Computed values

r2SCAN+rVV10 run on (Mg, Mo) co-doped layered hexagonal AlN with 6.25% Mg and 2.08% Mo on the cation sites, layers held flat, stress-free, one quasi-random Al44Mg3MoN48 cell finished: effective coordination number of nitrogen = 4.6, average bond length lav of N = 1.952 Å
r2SCAN+rVV10 run on (Zn, Ge) co-doped layered hexagonal GaN with 16.7% Zn and 16.7% Ge on the cation sites, layers held flat, stress-free, one quasi-random Ga32Zn8Ge8N48 cell finished: effective coordination number of nitrogen = 3.5, average bond length lav of N = 1.938 Å